With r²SCAN, we obtain for GeS2 (space group I-42d) a (∂Eg/∂T)_V at 300 K of -1.08 meV/K, a fixed-lattice el-ph contribution to ΔEg(ZPR) of -243 meV and an explicit electron-phonon contribution to the Eg shift at 300 K (zero-point plus thermal) of -451 meV. Calculations on AgCdGaTe3 (silver cadmium gallium telluride) (space group Cm) with r²SCAN yield a lattice dilation term of the bandgap temperature coefficient at 300 K of -0.05 meV/K, a thermal-expansion term of the zero-point band-gap renormalisation of -8 meV and an implicit (lattice dilation) shift of Eg at 300 K from its static-lattice value of -17 meV. Calculations on Sr2Hf3O8 (strontium hafnium oxide) (space group C2/m) with r²SCAN yield a temperature coefficient of the band gap at 300 K of -0.80 meV/K, a ΔEg(ZPR) of -578 meV, a ΔEg at 300 K relative to the static-lattice gap of -706 meV, a change in band gap from 0 to 300 K of -128 meV and a mean optical dielectric constant of 3.50. Calculations on IrAsP (space group P21/c) with r²SCAN yield a lattice dilation term of the bandgap temperature coefficient at 300 K of -0.05 meV/K, a thermal-expansion term of the zero-point band-gap renormalisation of -4 meV and an implicit (lattice dilation) shift of Eg at 300 K from its static-lattice value of -15 meV. With r²SCAN, we obtain for orthorhombic MgGeN2 (space group Pna21) a temperature coefficient of the band gap at 300 K of -0.57 meV/K, a ΔEg(ZPR) of -349 meV, a ΔEg at 300 K relative to the static-lattice gap of -436 meV, a change in band gap from 0 to 300 K of -87 meV and a mean optical dielectric constant of 4.60. Calculations on CdS (cadmium sulfide) (space group P63mc) with r²SCAN yield a lattice dilation term of the bandgap temperature coefficient at 300 K of -0.03 meV/K, a thermal-expansion term of the zero-point band-gap renormalisation of -10 meV and an implicit (lattice dilation) shift of Eg at 300 K from its static-lattice value of -14 meV. Calculations on rhombohedral BaTiO3 with r²SCAN yield a lattice dilation term of the bandgap temperature coefficient at 300 K of 0.17 meV/K, a thermal-expansion term of the zero-point band-gap renormalisation of 20 meV and an implicit (lattice dilation) shift of Eg at 300 K from its static-lattice value of 56 meV. Calculations on 4H-SiC with r²SCAN yield a lattice dilation term of the bandgap temperature coefficient at 300 K of -0.01 meV/K, a thermal-expansion term of the zero-point band-gap renormalisation of -6 meV and an implicit (lattice dilation) shift of Eg at 300 K from its static-lattice value of -7 meV. With r²SCAN, we obtain for ZrSiO4 (space group I41/amd) a (∂Eg/∂T)_V at 300 K of -0.54 meV/K, a fixed-lattice el-ph contribution to ΔEg(ZPR) of -630 meV and an explicit electron-phonon contribution to the Eg shift at 300 K (zero-point plus thermal) of -703 meV. With r²SCAN, we obtain for BaSr2O3 (space group P-3m1) a temperature coefficient of the band gap at 300 K of -0.39 meV/K, a ΔEg(ZPR) of -357 meV, a ΔEg at 300 K relative to the static-lattice gap of -399 meV, a change in band gap from 0 to 300 K of -42 meV and a mean optical dielectric constant of 3.70. With r²SCAN, we obtain for arsenopyrite-type RuSbS a lattice dilation term of the bandgap temperature coefficient at 300 K of -0.02 meV/K, a thermal-expansion term of the zero-point band-gap renormalisation of -2 meV and an implicit (lattice dilation) shift of Eg at 300 K from its static-lattice value of -6 meV. Calculations on trigonal Te with r²SCAN yield a (∂Eg/∂T)_V at 300 K of -0.20 meV/K, a fixed-lattice el-ph contribution to ΔEg(ZPR) of -18 meV and an explicit electron-phonon contribution to the Eg shift at 300 K (zero-point plus thermal) of -65 meV. Calculations on dolomite CaMg(CO3)2 (space group R-3) with r²SCAN yield a lattice dilation term of the bandgap temperature coefficient at 300 K of -0.06 meV/K, a thermal-expansion term of the zero-point band-gap renormalisation of -14 meV and an implicit (lattice dilation) shift of Eg at 300 K from its static-lattice value of -25 meV. Calculations on Mg2SnSiP4 (space group I-4) with r²SCAN yield a temperature coefficient of the band gap at 300 K of -0.43 meV/K, a ΔEg(ZPR) of -87 meV, a ΔEg at 300 K relative to the static-lattice gap of -175 meV, a change in band gap from 0 to 300 K of -88 meV and a mean optical dielectric constant of 8.00. Calculations on Sr2BN2F (space group Pnma) with r²SCAN yield a lattice dilation term of the bandgap temperature coefficient at 300 K of -0.13 meV/K, a thermal-expansion term of the zero-point band-gap renormalisation of -28 meV and an implicit (lattice dilation) shift of Eg at 300 K from its static-lattice value of -50 meV. Calculations on Ga4SiO8 (space group C2/m) with r²SCAN yield a lattice dilation term of the bandgap temperature coefficient at 300 K of -0.17 meV/K, a thermal-expansion term of the zero-point band-gap renormalisation of -72 meV and an implicit (lattice dilation) shift of Eg at 300 K from its static-lattice value of -96 meV. With r²SCAN, we obtain for chalcopyrite ZnGeAs2 (space group I-42d) a (∂Eg/∂T)_V at 300 K of -0.18 meV/K, a fixed-lattice el-ph contribution to ΔEg(ZPR) of -25 meV and an explicit electron-phonon contribution to the Eg shift at 300 K (zero-point plus thermal) of -64 meV. With r²SCAN, we obtain for orthorhombic BaZn2As2 a lattice dilation term of the bandgap temperature coefficient at 300 K of 0.09 meV/K, a thermal-expansion term of the zero-point band-gap renormalisation of 8 meV and an implicit (lattice dilation) shift of Eg at 300 K from its static-lattice value of 30 meV. Calculations on BaSi2As2 (space group P42mc) with r²SCAN yield a (∂Eg/∂T)_V at 300 K of -0.12 meV/K, a fixed-lattice el-ph contribution to ΔEg(ZPR) of -40 meV and an explicit electron-phonon contribution to the Eg shift at 300 K (zero-point plus thermal) of -60 meV. Calculations on chalcopyrite AgGaS2 (space group I-42d) with r²SCAN yield a (∂Eg/∂T)_V at 300 K of -0.17 meV/K, a fixed-lattice el-ph contribution to ΔEg(ZPR) of -81 meV and an explicit electron-phonon contribution to the Eg shift at 300 K (zero-point plus thermal) of -98 meV. Calculations on CdTe (cadmium telluride) (space group P6422) with r²SCAN yield a lattice dilation term of the bandgap temperature coefficient at 300 K of -0.11 meV/K, a thermal-expansion term of the zero-point band-gap renormalisation of -11 meV and an implicit (lattice dilation) shift of Eg at 300 K from its static-lattice value of -33 meV. Calculations on MgZn2O3 (magnesium zinc oxide) (space group Cc) with r²SCAN yield a (∂Eg/∂T)_V at 300 K of -0.47 meV/K, a fixed-lattice el-ph contribution to ΔEg(ZPR) of -302 meV and an explicit electron-phonon contribution to the Eg shift at 300 K (zero-point plus thermal) of -379 meV. With r²SCAN, we obtain for beta-Lu2Si2O7 a (∂Eg/∂T)_V at 300 K of -1.00 meV/K, a fixed-lattice el-ph contribution to ΔEg(ZPR) of -623 meV and an explicit electron-phonon contribution to the Eg shift at 300 K (zero-point plus thermal) of -788 meV. With r²SCAN, we obtain for Ba2PdHfO6 (barium palladium hafnium oxide) (space group Fm-3m) a temperature coefficient of the band gap at 300 K of -0.54 meV/K, a ΔEg(ZPR) of -408 meV, a ΔEg at 300 K relative to the static-lattice gap of -496 meV, a change in band gap from 0 to 300 K of -88 meV and a mean optical dielectric constant of 6.40.